## α-cristobalite SiO2(101) with 4.9 single silanols per nm², band of the O-H stretch of OH bonded to Hf (mixed with the O-H stretch of OH bonded to Hf and In; one mode per cell) at the reacting site after the step Hf-O-H* + InMe3 → Hf-O-InMe2* + CH4 (earlier: HfCl4 binds at O-H and loses Cl as HCl, then H2O replaces the grafted group's Cl with OH, releasing HCl (three times)), 1.6 nm² cell
rev-vdW-DF2 results
remark: such values missed their lab check in r2SCAN+rVV10; the product may have lower forms
harmonic frequency: 3731 cm⁻¹